When the Pb$_{2}$PdCa (0 1 0) surface (Cmcm, orthorhombic) (slab: large) is calculated with r2SCAN, the adsorption energy of H by r2SCAN is 0.07 eV, the adsorption energy of CO by r2SCAN is -0.66 eV and the adsorption energy of H less that of CO by r2SCAN is 0.73 eV.
We ran r2SCAN on Na$_{6}$Cd$_{4}$O$_{26}$S$_{6}$ (P3, trigonal) and found that its formation energy is -1.68 eV/atom.
We ran HSE06 on Si$_{9}$O$_{2}$N$_{6}$ (P2$_{1}$, monoclinic) and found that its computed least direct gap is 2.88 eV.
When CsBa2LaPt2Zn2C12 (P-3m1) is calculated with r2SCAN, the bulk modulus is 103 GPa.
When KLiGdF5 (P21/c) is calculated with PBEsol, at the ground state's structure, the estimated depth of Ce³⁺'s 5d level below the conduction band is 0.80 eV.
When Pt5Ge2 (C2/c) is calculated with r2SCAN, the shear modulus is 55 GPa and the Young's modulus is 150 GPa.
When PdTlSi (P213) is calculated with r2SCAN, the volume is 21.1 Å³/atom.
When a H interstitial in PbSrSIF (P4/nmm, tetragonal) is calculated with r2SCAN, against HSE06's band edges, the defect's donor level, below the conduction-band bottom is 0.94 eV, the defect's acceptor level, above the valence-band top is 1.23 eV, the defect's deepest level, from the nearer band edge is 0.94 eV and the formation energy of interstitial H⁺ at the valence-band top is 0.28 eV.
We ran r2SCAN+rVV10 on AlLi$_{5}$Cs$_{6}$As$_{2}$Te$_{2}$Se$_{2}$ (Pccm, orthorhombic) and found that its shear modulus is 13 GPa and its Young's modulus is 32 GPa.
When NiBaGeO (P4/nmm, tetragonal) (compare: mixture) is calculated with RPBE, the volume in RPBE is 18.87 Å³ per atom, the formation energy in RPBE is -1.260 eV per atom and the largest moment on an atom in RPBE is 0.00 μB.
When LiIr2Pt2 (P-3m1) is calculated with LDA, the formation energy is -0.20 eV/atom.
When Ca$_{3}$SbN (P6$_{3}$/mmc, hexagonal) is calculated with HSE06, the computed band gap is 1.55 eV.
When BiLi$_{2}$SbS$_{4}$ (Pmn2$_{1}$, orthorhombic) is calculated with r2SCAN+D4, the net magnetic moment is 0.00 μB/atom.
We ran DD-RSH-CAM with spin-orbit coupling on PdMgTeO$_{6}$ (P4$_{2}$nm, tetragonal) and found that its computed excess of the least direct gap over the band gap by DD-RSH-CAM is 0.00 eV.
We ran G₀W₀@r2SCAN (with r2SCAN's spin-orbit coupling added) on W2As3S4 (P312) and found that its computed least direct gap by G0W0 with spin-orbit coupling is 1.90 eV and its computed excess of the least direct gap over the band gap by G0W0 with spin-orbit coupling is 0.50 eV.
We ran r2SCAN+rVV10 on Ge$_{3}$Te$_{4}$ (R-3m, rhombohedral) and found that its bulk modulus is 38 GPa.